Calculated properties

When C20H6F10N2 in P-1 is calculated with r²SCAN+rVV10, the C44 is 6.5 GPa, the C55 is 10.1 GPa, the C66 is 15.9 GPa, the C14 is 6.2 GPa, the C15 is 9.1 GPa and the C16 is 10.6 GPa.
When LiS6Ti3 in P-3m1 is calculated with r²SCAN+rVV10, the C11 is 160 GPa, the C12 is 34.5 GPa, the C13 is 12.9 GPa, the C33 is 60.6 GPa, the C44 is 17.9 GPa and the C14 is 3.6 GPa.
When AgLa2Si in P21/m is calculated with r²SCAN, the C11 is 84.4 GPa, the C12 is 37.8 GPa, the C13 is 43.8 GPa, the C22 is 92.1 GPa, the C23 is 43.7 GPa and the C33 is 79.4 GPa.
We ran r²SCAN on AlCa3P3 in P21/c and found that its C11 is 105 GPa, its C12 is 27.2 GPa, its C13 is 35.0 GPa, its C22 is 101 GPa, its C23 is 34.7 GPa and its C33 is 95.4 GPa.
We ran r²SCAN on Cu3IrZr4 in R-3m and found that its C11 is 205 GPa, its C12 is 117 GPa, its C13 is 105 GPa, its C33 is 200 GPa, its C44 is 31.5 GPa and its C14 is -10.2 GPa.
We ran r²SCAN+rVV10 on C14H10N4 in P-1 and found that its C44 is 4.0 GPa, its C55 is 16.9 GPa, its C66 is 2.5 GPa, its C14 is -0.2 GPa, its C15 is 5.6 GPa and its C16 is -1.3 GPa.
When F-type samarium disilicate is calculated with r²SCAN, the C11 is 174 GPa, the C12 is 63.4 GPa, the C13 is 45.6 GPa, the C22 is 178 GPa, the C23 is 74.5 GPa and the C33 is 178 GPa.
We ran r²SCAN on CdClO3V in Pnma and found that its C44 is 28.4 GPa, its C55 is 29.7 GPa and its C66 is 17.8 GPa.